Simulation summary

crystal  symmetry  system  functional  calculated band-gap energy [eV]  experimental value
(10-10) BaRh<sub>2</sub>In surface  R-3m  6.7 Å film  DFT (PBEsol)  0.00  -
(110) TaMo surface  P4mm  6.8 Å film  r²SCAN+SOC  0.00  -
Sc3As2S  P-3m1  (10-10) surface, 13.1 Å film  HSE06 hybrid DFT  0.00  -
In<sub>2</sub>TeSe  P-3m1  2D sheet, 2 layers  evGW0@r²SCAN  2.08  -
(10-10) Sc<sub>6</sub>ZnBi<sub>2</sub> surface  P-62m  6.7 Å film  DFT (PBEsol)  0.00  -
(10-10) Tl<sub>2</sub>ZrF<sub>6</sub> surface  P-3m1  21.0 Å film  HSE06 hybrid DFT  6.30  -
NbVSi  Pnma  -  HSE06 hybrid DFT  0.00  -
(11-20) CaScSe<sub>2</sub> surface  R-3m  5.9 Å film  DFT (PBEsol)  0.00  -
TaMo5  P-3m1  (10-10) surface, 3.9 Å film  HSEsol+SOC  0.00  -
(10-10) Y<sub>4</sub>AuCu<sub>2</sub>Zn surface  R-3m  7.1 Å film  r2SCAN meta-GGA  0.00  -
(110) MgCe surface  Pm-3m  16.0 Å film  DFT (PBEsol)  0.00  bulk MgCe (CsCl type, Pm-3m): band gap = 0 eV (a metal, no gap)
Al3B5N5P3  Cm  -  optB88-vdW  0.93  -
(100) mercury selenide surface  Pmmn  10.8 Å film  HSE06 hybrid DFT  1.25  bulk HgSe (F-43m): band gap = 0.0 eV (zero-gap material)
(110) CoPtNi<sub>2</sub> surface  P4mm  3.7 Å film  HSEsol  0.00  -
Ta<sub>4</sub>Mo<sub>3</sub>  P6/mmm  -  HSE06 hybrid DFT  0.00  -
CoCrS<sub>2</sub>Br<sub>2</sub>  P2<sub>1</sub>/m  2D sheet, 1 layer  rev-vdW-DF2  0.18  -
(110) Mg<sub>3</sub>La<sub>4</sub>Ge surface  P4/mmm  8.3 Å film  DFT (PBEsol)  0.00  -
(110) Tl<sub>2</sub>Cu<sub>2</sub>GeTe<sub>4</sub> surface  Fmm2  12.4 Å film  HSE06 hybrid DFT  1.30  -
(100) SrAu<sub>2</sub>ZnGa surface  I-4m2  10.7 Å film  r2SCAN meta-GGA  0.00  -
half-Heusler ZrIrAs  F-43m  (110) surface, 4.3 Å film  HSE12s  0.31  -
LiAgF2  P4/mmm  -  HSE06@PBE  2.07  -
Ni<sub>2</sub>SnSb  Pmmn  -  HISS+SOC  0.00  -
GdPtAl<sub>4</sub>Ge<sub>2</sub>  C2/m  -  HSE06 hybrid DFT  0.00  -
CsZnCdBO<sub>3</sub>Cl<sub>2</sub>  R3  -  HSE06 hybrid DFT  4.75  -